First-principles data

[r²SCAN] ZrVSb [P4/nmm]: formation energy from the elements = -0.53 eV atom⁻¹
[r²SCAN] Cu2(AsO4)Cl [P21/m]: formation energy from the elements = -0.98 eV atom⁻¹
[GGA-PBE] CsGaCl₄ [I4₁/amd]: formation energy from the elements = -1.56 eV atom⁻¹
[r2SCAN+rVV10] Pr₅C₂Cl₉ [P1̄]: formation energy from the elements = -2.23 eV atom⁻¹